DFT results

Crystal, Case, Method, Remark, Result
perovskite (CaTiO3)_8 containing 6 Ca-site Nd and 6 Ti-site Al, "one quasi-random cell, stress-free, space group Pm, pseudocubic axes a ≤ b ≤ c, single domain at 0 K and fixed strain", r2SCAN+rVV10 with PBEsol's Born charges and ε∞, this method missed its lab check; r2SCAN+rVV10 overestimates undoped CaTiO3's permittivity, orientationally averaged static dielectric constant 27.7; static relative permittivity along the a axis 31.0; total (electronic + ionic) dielectric constant along b 26.1; static dielectric constant along c 25.9
"tetragonal (P42/nmc) Hf0.5Zr0.5O2 with La on 6.25% of the cation sites, Y on 6.25% of the cation sites and compensating vacancies on 3.12% of the O sites", "stress-free, one quasi-random Hf14Zr14La2Y2O62 cell", hybrid DFT (HSE06), "the same calculation in r2SCAN+rVV10 missed its lab check; the tetragonal cell is distorted, and is tetragonal only on average", "mean strain-clamped static permittivity, electronic plus ionic 37.7; lowest principal clamped static permittivity ε^S 24.9; intermediate principal static κ at fixed strain 39.0; largest principal low-frequency dielectric constant, clamped (fixed strain) 49.1"
Ca-deficient perovskite CaTiO3 with 1 Ca-site vacancy and 2 Ca-site Bi per 8 f.u., "lowest arrangement found, stress-free, space group Pm, pseudocubic axes a ≤ b ≤ c, single domain at 0 K and fixed strain", DFT-PBEsol, "the same calculation in r2SCAN+rVV10 missed its lab check; the perovskite cell's tilts and polarity may come from its cation order; the cell is polar, so this may be a frozen ferroelectric's response; r2SCAN+rVV10 overestimates undoped CaTiO3's permittivity", orientationally averaged static dielectric constant 202; static relative permittivity along the a axis 223; total (electronic + ionic) dielectric constant along b 276; static dielectric constant along c 106
"tetragonal (P42/nmc) HfO2 co-doped with Al on 3.12% and Sc on 3.12% of the cation sites, with compensating vacancies on 1.56% of the O sites", "stress-free, one quasi-random Hf30AlScO63 cell", r2SCAN+rVV10, "this method missed its lab check; the tetragonal cell is distorted, and is tetragonal only on average", "mean strain-clamped static permittivity, electronic plus ionic 30.5; lowest principal clamped static permittivity ε^S 19.8; intermediate principal static κ at fixed strain 31.8; largest principal low-frequency dielectric constant, clamped (fixed strain) 40.0"
P21/c monoclinic ZrO2 in which Se occupies 3.12% of the anion sites, "stress-free, Zr32O62Se2 cell", hybrid DFT (HSE06), -, "mean strain-clamped static permittivity, electronic plus ionic 21.4; lowest principal clamped static permittivity ε^S 17.7; intermediate principal static κ at fixed strain 21.7; largest principal low-frequency dielectric constant, clamped (fixed strain) 24.8"
"Al-doped ferroelectric orthorhombic ZrO2 (Pca2_1) with 12.5% of the cations substituted, the dopants clustered on neighboring sites and charge-compensating vacancies on 3.12% of the O sites", "stress-free, Zr28Al4O62 cell", DFT (LDA), -, "mean strain-clamped static permittivity, electronic plus ionic 27.4; clamped static relative permittivity along a (long axis) 20.6; static dielectric constant along b at fixed strain 27.1; ε_33^S (static, polar axis c) 34.4"
tetragonal (P42/nmc) HfO2 with Al on 12.5% of the cation sites and Mo on 6.25% of the cation sites, "stress-free, one quasi-random Hf26Al4Mo2O64 cell", DFT (LDA), "the same calculation in r2SCAN+rVV10 missed its lab check; the tetragonal cell is distorted, and is tetragonal only on average", "mean strain-clamped static permittivity, electronic plus ionic 30.4; lowest principal clamped static permittivity ε^S 19.6; intermediate principal static κ at fixed strain 31.7; largest principal low-frequency dielectric constant, clamped (fixed strain) 40.0"
polar orthorhombic (Pca21) HfO2 with Ba on 3.12% of the cation sites and W on 3.12% of the cation sites, "stress-free, one quasi-random Hf30BaWO64 cell", DFT (LDA), -, "mean strain-clamped static permittivity, electronic plus ionic 23.0; clamped static relative permittivity along a (long axis) 20.6; static dielectric constant along b at fixed strain 25.7; ε_33^S (static, polar axis c) 22.6"
polar orthorhombic (Pca21) Hf0.5Zr0.5O2 with Y on 6.25% of the cation sites and W on 3.12% of the cation sites, "stress-free, one quasi-random Zr15Hf14Y2WO64 cell", hybrid DFT (HSE06), -, "mean strain-clamped static permittivity, electronic plus ionic 23.7; clamped static relative permittivity along a (long axis) 20.3; static dielectric constant along b at fixed strain 26.0; ε_33^S (static, polar axis c) 24.9"
anatase-type TiO2 containing 1 interstitial H and 1 Ti-site Bi for every 16 formula units, "lowest arrangement found, stress-free, space group Pm, the ideal anatase cell's axes a ≤ b, single domain at 0 K and fixed strain", DFT-PBEsol, the same calculation in r2SCAN+rVV10 missed its lab check, orientationally averaged static dielectric constant 46.9; static relative permittivity along the a axis 50.7; total (electronic + ionic) dielectric constant along b 61.4; static dielectric constant along c 28.4
P21/c monoclinic Hf0.5Zr0.5O2 in which Se occupies 1.56% of the anion sites, "stress-free, one quasi-random Hf16Zr16O63Se cell", DFT (LDA), -, "mean strain-clamped static permittivity, electronic plus ionic 19.3; lowest principal clamped static permittivity ε^S 15.7; intermediate principal static κ at fixed strain 20.0; largest principal low-frequency dielectric constant, clamped (fixed strain) 22.2"
rutile TiO2 codoped with 2 La_Ti and 1 W_Ti per 16 f.u., "lowest arrangement found, stress-free, space group P1, the ideal rutile cell's axes a ≤ b, single domain at 0 K and fixed strain", r2SCAN+rVV10 with PBEsol's Born charges and ε∞, "this method missed its lab check; the rutile cell is partly reconstructed; the rutile cell can't hold a distortion that may lower it; the cell is polar, so this may be a frozen ferroelectric's response; undoped rutile TiO2 comes out much too soft", orientationally averaged static dielectric constant 54.1; static relative permittivity along the a axis 57.4; total (electronic + ionic) dielectric constant along b 51.1; static dielectric constant along c 53.7
tetragonal (P42/nmc) Hf0.75Zr0.25O2 with Ti on 3.12% of the cation sites, "stress-free, one quasi-random Hf23Zr8TiO64 cell", r2SCAN+rVV10, this method missed its lab check; functionals disagree widely, "mean strain-clamped static permittivity, electronic plus ionic 68.2; lowest principal clamped static permittivity ε^S 17.7; intermediate principal static κ at fixed strain 93.0; largest principal low-frequency dielectric constant, clamped (fixed strain) 94.1"
perovskite cell of 8 PbTiO3 units with 6 of its titanium atoms replaced by zirconium, "one quasi-random cell, stress-free, space group Cc, pseudocubic axes a ≤ b ≤ c, single domain at 0 K and fixed strain", r2SCAN+rVV10 with PBEsol's Born charges and ε∞, "this method missed its lab check; the cell is polar, so this may be a frozen ferroelectric's response", orientationally averaged static dielectric constant 95.2; static relative permittivity along the a axis 111; total (electronic + ionic) dielectric constant along b 111; static dielectric constant along c 63.1
Sc-doped tetragonal (P42/nmc) ZrO2 with Sc on 12.5% of cation sites and compensating vacancies on 3.12% of O sites, "clamped to the polar phase's (111) plane at +2% biaxial strain, in its own lowest orientation, one quasi-random Zr28Sc4O62 cell", DFT (r2SCAN), "the same calculation in r2SCAN+rVV10 missed its lab check; the tetragonal cell is distorted, and is tetragonal only on average", "mean strain-clamped static permittivity, electronic plus ionic 31.3; static ε_zz at fixed strain, z along the film normal and the fourfold axis at about 55° to z 25.8; lowest principal clamped static permittivity ε^S 20.9; intermediate principal static κ at fixed strain 31.8; largest principal low-frequency dielectric constant, clamped (fixed strain) 41.1"
monoclinic (P21/c) HfO2 with Y on 3.12% of the cation sites and H on 1.56% of the anion sites, "stress-free, one quasi-random Hf31YO63H cell", r2SCAN+rVV10, -, "mean strain-clamped static permittivity, electronic plus ionic 17.1; lowest principal clamped static permittivity ε^S 14.1; intermediate principal static κ at fixed strain 17.8; largest principal low-frequency dielectric constant, clamped (fixed strain) 19.3"
m-phase ZrO2 (P21/c) containing yttrium at 6.25% and molybdenum at 3.12% of all cations, "stress-free, one quasi-random Zr29Y2MoO64 cell", DFT (LDA), -, "mean strain-clamped static permittivity, electronic plus ionic 20.2; lowest principal clamped static permittivity ε^S 16.2; intermediate principal static κ at fixed strain 21.1; largest principal low-frequency dielectric constant, clamped (fixed strain) 23.2"
monoclinic (P21/c) Hf0.25Zr0.75O2 with Sc on 12.5% of the cation sites and compensating vacancies on 3.12% of the O sites, "stress-free, one quasi-random Zr21Hf7Sc4O62 cell", hybrid DFT (HSE06), -, "mean strain-clamped static permittivity, electronic plus ionic 18.1; lowest principal clamped static permittivity ε^S 15.8; intermediate principal static κ at fixed strain 18.9; largest principal low-frequency dielectric constant, clamped (fixed strain) 19.6"
anatase-type TiO2 with Ti-site co-doping by 2 Zn and 4 Sb per 12 formula units, "lowest arrangement found, stress-free, space group Cc, the ideal anatase cell's axes a ≤ b, single domain at 0 K and fixed strain", r2SCAN+rVV10 with PBEsol's Born charges and ε∞, this method missed its lab check, orientationally averaged static dielectric constant 22.5; static relative permittivity along the a axis 19.8; total (electronic + ionic) dielectric constant along b 32.4; static dielectric constant along c 15.4
periodic (110) heterostructure of alternating SrTiO3 and SrZrO3 perovskite layers, "3 and 1 cation planes in turn, stress-free, space group P21, pseudocubic axes a ≤ b, single domain at 0 K and fixed strain", r2SCAN+rVV10 with PBEsol's Born charges and ε∞, "this method missed its lab check; the cell is polar, so this may be a frozen ferroelectric's response; omits the quantum motion that keeps real SrTiO3 non-polar", orientationally averaged static dielectric constant 84.9; out-of-plane static relative permittivity 87.1; static relative permittivity along the a axis 117; total (electronic + ionic) dielectric constant along b 99.9; static dielectric constant along c 38.3
anatase-type TiO2 containing 1 interstitial Li and 1 Ti-site In for every 16 formula units, "lowest arrangement found, stress-free, space group P1, the ideal anatase cell's axes a ≤ b, single domain at 0 K and fixed strain", DFT-PBEsol, "the same calculation in r2SCAN+rVV10 missed its lab check; functionals disagree over twofold along one direction; functionals give different space groups; the cell is polar, so this may be a frozen ferroelectric's response", orientationally averaged static dielectric constant 63.7; static relative permittivity along the a axis 69.1; total (electronic + ionic) dielectric constant along b 93.7; static dielectric constant along c 28.3
"HfO2 (polar orthorhombic, No. 29) doped with V on 12.5% of cation sites and N on 6.25% of anion sites", "stress-free, one quasi-random Hf28V4O60N4 cell", DFT-PBEsol, -, "mean strain-clamped static permittivity, electronic plus ionic 26.7; clamped static relative permittivity along a (long axis) 20.9; static dielectric constant along b at fixed strain 29.7; ε_33^S (static, polar axis c) 29.5"
"gallium-doped Hf0.25Zr0.75O2 in the polar Pca2_1 phase, Ga on 6.25% of cation sites with compensating V_O on 1.56% of O sites", "stress-free, one quasi-random Zr23Hf7Ga2O63 cell", r2SCAN+rVV10, -, "mean strain-clamped static permittivity, electronic plus ionic 26.7; clamped static relative permittivity along a (long axis) 20.7; static dielectric constant along b at fixed strain 26.7; ε_33^S (static, polar axis c) 32.6"
anatase TiO2 with 1 Y for Ti and 1 P for Ti in 16 formula units, "lowest arrangement found, stress-free, space group Pm, the ideal anatase cell's axes a ≤ b, single domain at 0 K and fixed strain", DFT-PBEsol, "the same calculation in r2SCAN+rVV10 missed its lab check; the cell is polar, so this may be a frozen ferroelectric's response", orientationally averaged static dielectric constant 56.2; static relative permittivity along the a axis 88.3; total (electronic + ionic) dielectric constant along b 55.4; static dielectric constant along c 24.8